YRh2B2C (Fmmm, No. 69) by OFR2 => mean atomic volume 12.2 Å3/atom
Y6SnSiC2 (Fm-3m, No. 225) by DFT-LDA => mean atomic volume 21.4 Å3/atom
Pb3Zn2Te5 (R3m, No. 160) by r2SCAN+rVV10 => mean atomic volume 32.6 Å3/atom
CGe2Si2 (R3m) by r2SCAN+rVV10 => mean atomic volume 16.7 Å3/atom